Simulation summary

LDA on r²SCAN+rVV10 geometries predicts that an unsupported w-AlN(0001) film (P6_3mc, 7 cation layers) (2×2 cell, with 3 × (OH⁻ added on the positive face and H⁺ added on the negative face), doped with 1 In for Al per 33 Å² cell, dopants in the outermost cation layer at the polarization's negative face) (remark: the same calculation in r2SCAN+rVV10 missed its lab check) has a segregation energy from the film's middle (negative if favorable) of -0.089 eV per In.
r²SCAN on r²SCAN+rVV10 geometries gives a free-standing (-111) slab of monoclinic (P21/c) Hf<sub>0.5</sub>Zr<sub>0.5</sub>O<sub>2</sub> with 6 cation layers (Hf and Zr in alternate planes, bare, doped with 2 In for Hf and 1 O vacancy per 44 Å² cell, dopants in the second cation layer) (remark: the same calculation in r2SCAN+rVV10 missed its lab check; includes a move of the O vacancy to the surface) a segregation energy from the film's middle (negative if favorable) of -0.272 eV per In.